Computed values

We ran PET-MAD (a learned potential) on silicon migration across the 152° Si⁴⁺–O–Si⁴⁺ bridge (no. 42) in model G of SiO₂ glass and found that its energy after the jump minus energy before is 0.374 eV and its migration barrier is 0.991 eV.
When a (11-23) GB in Ru is calculated with LDA (CP2K, on a learned potential's structure), the GB resistance-area product (RA) is 0.6204 fΩ m².
When P for Si in plane 1 (site 6, with 4 Ti and 3 Si as neighbours) at a contact of amorphous Ti0.50Si0.50 on Si, wide sample 4 is calculated with r²SCAN, the volume expansion caused by the dopant is 0.697 Å³, the energy change remaining after removal of the dopant is 0.0016 eV and the unrecovered volume change after removing the dopant (magnitude) is 0.31 Å³.
When a Σ11(113) grain boundary in Cu with its roomy atom taken out and S for its tight atom, in a 2-fold cell is calculated with PET-MAD (a learned potential), the average segregation energy per defect is -0.327 eV, the specific grain-boundary energy is 0.749 J m⁻² and the grain-boundary free volume is 1.14 Å.
We ran PET-MAD (a learned potential) on the S migration path Sn(on Si1+)-Se(on O)-Ge(on Si4+) (SiO₂/Si(111) interface, model C, across #30, Si-O-Si 144 deg) and found that its energy after the jump minus energy before is 0.100 eV and its migration barrier is 0.985 eV.
We ran r2SCAN (CP2K, on a learned potential's structure) on Si(001)/SiO₂ interface model A, Si migration path SiH₂-Si(4+)-O (one O replaced by SiH₂, around #19, Si-O-Si 144 and 155 deg) and found that its energy of formation relative to the atom in the silicon crystal is 3.84 eV and its energy after the jump minus energy before is -0.0794 eV.
We ran the mean of r2SCAN and BEEF-vdW on oxygen on a monolayer of Al on Pd on Al(111) at +2% strain and found that its oxygen adsorption energy (θ = 1/4 ML) is -4.42 eV, its differential O adsorption energy from 1/4 to 1/2 ML is -4.77 eV, its differential O chemisorption energy (1/2 → 1 ML) is -5.50 eV, its change in surface work function upon adsorption of 1/4 ML is 0.04 eV, its perpendicular O vibrational frequency at 1/4 ML is 420 cm^-1 and its surface–subsurface layer swap energy with adsorbed O is 2.5 eV/atom.
When In_Si at the a-Ti₀.₆₂(Si,Ge)0.38/Si₀.₅Ge₀.₅ contact (sample 1, plane 3, site 1, neighbours: 2 Ge, 2 Si) is calculated with HSE06 (VASP, unrelaxed), the E_seg relative to the bulk is -0.357 eV and the ΔΦBn is 0.523 eV.